Calculated properties

According to DFT (r2SCAN), Au substituting for V in orthorhombic CaVO3 (space group Pnma) (1 in 8) has a unit-cell parameter a of 5.409 Å, a lattice constant b of 7.660 Å, a lattice parameter c of 5.362 Å, an average nearest-neighbor distance at the 6-coordinate dopant site of 2.250 Å and a ΔV/V (per-atom volumes) of 5.107 %.